Simulation summary

| Crystal | Space group | Method | Remark | low-frequency dielectric constant |
|---|---|---|---|---|
| orthorhombic ordered Ga0.5Al0.5Sb | Pmm2 | GGA-PBEsol | doubtful | 17.1 |